Computed values

With LAK on r2SCAN geometries, we obtain for a Ga atom (bonded to 4 O; 3.82 Å from the defect) at interstitial H (charge -1; as H on metal; nearest metals Zn at 1.6 Å, Zn at 1.9 Å, In at 2.0 Å, Zn at 2.2 Å and In at 3.4 Å) in amorphous 5:1:6 indium-gallium-zinc oxide (remark: such values missed their lab check; a learned potential made the glass; usually not the lowest form at this charge) a ⁷¹Ga quadrupole coupling constant (C_Q) of -6.4 MHz.
With rev-vdW-DF2//r2SCAN+rVV10, we obtain for the reaction Et* → CH2=CH2* + H* (ligand's decomposition on a metal; following C2H6 → Et* + H) on bare Ta(110) (1.23 nm² cell) (remark: not checked against measurements) a ΔE_rxn of -0.47 eV and a ΔE to the best-site product found of -1.00 eV.
Calculations on the reaction 2 Ni(acac)2(g) + 7 AlH3(N(CH3)3)(g) → Ni2Al3(s) + 4 AlH2(acac)(g) + 7 N(CH3)3(g) + 13/2 H2(g) (acac: acetylacetonate) with CCSD(T) with measured sublimation enthalpies and rev-vdW-DF2's formation energy of the solid yield a heat of reaction at 298 K (ΔH) of -7.65 eV.
Calculations on a shorted capacitor of polar (Pca21) Hf0.5Zr0.5O2 (001) between Mo(110) electrodes (8 cation planes thick, ordered alloy, bcc Mo strained to fit the film, abrupt single-domain model, polarization counted from cubic fluorite, with Ta in place of the metal of the electrode's first plane at its top interface, at the bottom electrode) with PBEsol with a finer k-mesh on r2SCAN+rVV10 geometries (remark: the same calculation in r2SCAN+rVV10 missed its lab check; includes any change in the interface's bonding) yield an electron barrier change ΔΦn upon polarization switching (away from the electrode minus toward it) of 0.04 eV.